compound  system  theory  remark  result
wurtzite GaN containing 33.3 at.% scandium relative to total cations  film orientation (0001), -2% biaxial strain, single quasi-random Ga₃₂Sc₁₆N₄₈ supercell, lowest unconstrained path located for switching 48 formula units  HSE06 on r2SCAN+rVV10 geometries  -  calculated band gap (at the transition state) 3.46 eV
Zn+Ti co-substituted AlN in the zinc blende structure (cation site fractions: Zn 25%, Ti 25%)  σ = 0, single SQS configuration, Al₂₄Zn₁₂Ti₁₂N₄₈  r²SCAN  the same calculation in HSE06 missed its lab check  calculated band gap (counting any defect levels) 1.25 eV
Er-doped monoclinic HfO₂ (P21/c) with Er on 18.8% of cation sites and charge-compensating vacancies on 4.69% of O sites  σ = 0, single SQS configuration, Hf₂₆Er₆O₆₁  r2SCAN+rVV10  not checked against measurements; 4f levels left out  calculated band gap (counting any defect levels) 4.24 eV
rock salt-type AlN:Ca,Hf (8.33% Ca, 8.33% Hf, relative to all cations)  σ = 0, single SQS configuration, Al₄₀Ca₄Hf₄N₄₈  GGA-PBEsol  the same calculation in HSE06 missed its lab check  calculated band gap (counting any defect levels) 2.14 eV
Gd–Si co-doped polar o-phase Hf₀.₅Zr₀.₅O₂ (Pca2_1) with Gd on 12.5% and Si on 6.25% of cation sites, compensated by vacancies on 3.12% of O sites  fully relaxed, one Hf₁₃Zr₁₃Gd₄Si₂O₆₂ SQS, uniform shift-across (SA) switching path through Pbcm, O passing through the cation planes  HSE06 on r2SCAN+rVV10 geometries  a more distorted form of the stress-free polar phase is lower; 4f levels left out  calculated band gap (at the transition state) 5.02 eV
polar orthorhombic (Pca21) HfO2 with Gd on 3.12% of the cation sites, Sc on 3.12% of the cation sites and compensating vacancies on 1.56% of the O sites  stress-free, one quasi-random Hf30GdScO63 cell  HSE06 on r2SCAN+rVV10 geometries  not checked against measurements; 4f levels left out  calculated band gap (counting any defect levels) 5.07 eV
tetragonal (P42/nmc) Hf0.5Zr0.5O2 with Ta on 6.25% of the cation sites and N on 3.12% of the anion sites  stress-free, one quasi-random Hf15Zr15Ta2O62N2 cell  HSE06 on r2SCAN+rVV10 geometries  not checked against measurements  calculated band gap (counting any defect levels) 5.29 eV
tetragonal (P42/nmc) Hf0.5Zr0.5O2 with Al on 6.25% of the cation sites, Ce on 3.12% of the cation sites and compensating vacancies on 1.56% of the O sites  stress-free, one quasi-random Zr15Hf14Al2CeO63 cell  HSE  not checked against measurements; the tetragonal cell is distorted, and is tetragonal only on average  calculated band gap (counting any defect levels) 4.14 eV
wurtzite-structure Zn₀.₆₇Mg₀.₃₃O with 12.5% cation-site occupancy by aluminum and 6.25% charge-compensating metal-site vacancies  σ = 0, single SQS configuration, Zn₂₃Mg₁₆Al₆O₄₈  LDA  the same calculation in HSE06 missed its lab check  calculated band gap (counting any defect levels) 1.49 eV
rutile-type TiO₂  (001)-oriented film strained by 25% of its lattice mismatch with WO₂, I4̄ phase  HSE06 on r2SCAN+rVV10 geometries  not checked against measurements; its symmetry isn't settled  calculated band gap 3.45 eV
monoclinic polymorph of Hf₀.₇₅Zr₀.₂₅O₂ (space group P21/c)  σ = 0, single SQS configuration, Hf₂₄Zr₈O₆₄  HSE06 on r2SCAN+rVV10 geometries  -  calculated band gap 5.51 eV
t-phase ZrO₂ (P42/nmc) doped with 6.25% Sc (cation-site basis) and 3.12% F (anion-site basis)  σ = 0, single SQS configuration, Zr₃₀Sc₂O₆₂F₂  HSE06 on r2SCAN+rVV10 geometries  not checked against measurements  calculated band gap (counting any defect levels) 5.71 eV